Computed values

MACE-MPA-0 (machine-learned potential) run on La2O2Bi2Se3S, sheet finished: ΔH_f = -1.80 eV per atom
PBE run on tetragonal Eu₂HgCd [No. 139] finished: volume = 29.8 Å³ per atom
PBE run on (110)-oriented tetragonal LuScP₂ surface [No. 123], d_slab = 10.9 Å finished: surface energy γ = 0.75 J/m2
PBE run on rhombohedral Sb [No. 166], neutral single vacancy (V_Sb), 32-site supercell, all Δμ = 0 relative to the elemental phases finished: E_form = 1.42 eV; vs expt.: Sb (rhombohedral, R-3m): vacancy formation energy 1.4 eV
rev-vdW-DF2 run on (101̄0)-oriented trigonal Sc₂GaN₃ surface [No. 164], d_slab = 10.8 Å finished: CBM depth below vacuum = 3.50 eV
r2SCAN run on (112̄0)-oriented hexagonal WCo surface [No. 187], d_slab = 6.7 Å finished: DOS within ~0.2 eV of E_F = 0.843 states/eV per atom, spin polarisation of the electronic states near the Fermi level = 12.12 %, max. atomic spin moment m_s = 1.730 Bohr magnetons
PBEsol run on cubic Ru₃RhAl₄ [No. 229], neutral ruthenium vacancy (V_Ru), 32-atom simulation cell finished: DOS within ~0.4 eV of E_F = 0.620 states/eV per atom
r2SCAN+SOC run on (112̄0)-oriented rhombohedral ZnSiSb₂ surface [No. 160], d_slab = 6.4 Å finished: vacuum work function = 5.05 eV
PET-OMat-S (machine-learned potential) run on orthorhombic IrNiSi₂ [No. 31] finished: lowest ω_opt(Γ) (< 0 if imaginary) = 94.38 cm-1
r2SCAN run on monoclinic Al₇InGa₂As₄Sb₆ [No. 6] finished: direction-averaged hole mass m_h (harmonic mean) = 0.200 m0, formation energy referenced to the Cm phases of In₄GaAs₂Sb₃ and Al₄GaAs₂Sb₃ = 3.079 meV per atom
PBE run on (001)-oriented orthorhombic CoWP surface [No. 62], d_slab = 6.7 Å finished: DOS within ~0.2 eV of E_F = 0.678 states/eV per atom
HSE06@PBE run on (112̄0)-oriented rhombohedral GaAlN₂ surface [No. 160], d_slab = 6.3 Å finished: computed energy band gap = 3.28 eV